DFT results

We ran r2SCAN on the In2Zr (001) surface [I4_1/amd] (6.8 Å thick film) (remark: doubtful) and found that its N(E) within ~0.2 eV of EF is 0.472 states/eV per atom.
When a film with its surfaces parallel to the (001) planes of ZrSc2Mg2 (thickness ≈ 11 Å, indices referred to the ordered cell, Hg substituted for the outermost Mg) is calculated with HSE06, the N(E) within ~0.2 eV of EF is 0.748 states/eV per atom.
When the AlV2N (11-20) surface [P6_3/mmc] (5.7 Å thick film) is calculated with HSE06, the N(E) within ~0.2 eV of EF is 0.482 states/eV per atom.
When Ru2YbGe2 [I4/mmm] is calculated with PBEsol (remark: doubtful: the average over energy may be far from the value at the Fermi level itself, and can even change the other way), the N(E) within ~0.2 eV of EF is 2.567 states/eV per atom.
We ran HSE06 on the (101) surface of AgCu4 [P4/mmm] (10.6 Å film) and found that its N(E) within ~0.2 eV of EF is 0.236 states/eV per atom.
We ran HSE06 on the (110) surface of Ba3Pd2Zn4 [C2/m] (8.3 Å film) and found that its N(E) within ~0.2 eV of EF is 0.518 states/eV per atom.
We ran BLYP on the Pd8Ti (001) surface [I4/mmm] (5.8 Å thick film) and found that its N(E) within ~0.2 eV of EF is 0.836 states/eV per atom.
When Hf3MoRu2 [P4/mmm] is calculated with HISS, the N(E) within ~0.2 eV of EF is 0.540 states/eV per atom.
We ran PBEsol on the Au4PtSc5 (110) surface [P4/mmm] (9.4 Å thick film) (remark: doubtful) and found that its N(E) within ~0.2 eV of EF is 0.838 states/eV per atom.
We ran r²SCAN+SOC on the V7Ta6 (10-11) surface [R-3m] (8.5 Å thick film) and found that its N(E) within ~0.2 eV of EF is 1.161 states/eV per atom.
We ran PBEsol on the (10-10) surface of TaAs [P63/mmc] (11.6 Å film) and found that its N(E) within ~0.2 eV of EF is 0.586 states/eV per atom.
When the NiNb4P (101) surface [P4/mcc] (7.7 Å thick film) is calculated with HISS, the N(E) within ~0.2 eV of EF is 0.659 states/eV per atom.